Simulation summary

formula & space group & case & theory & result \\
\hline
CO14 & R-3m & - & DD-r2SCANH & calculated band gap 10.27 eV \\
gamma-ZrH & P42/mmc & -0.8% biaxial strain in the (001) plane & r²SCAN & lowest optical-branch frequency at the BZ center (negative for an imaginary mode) 151.0 cm-1 \\
ZnNi2Br6 & P-31m & - & r2SCAN+rVV10 & mass per unit volume 5.107 g/cc; average nearest-neighbor distance 2.549 angstrom; a-axis lattice constant 6.359 angstrom; c-axis lattice parameter 6.148 angstrom; average Zn-site bond length (6 nearest neighbors) 2.597 angstrom \\
Pt2RhCoAl4 & Cmmm & - & BLYP & density of electronic states g(E) within roughly 0.2 eV on either side of the Fermi level 0.331 states/eV per atom \\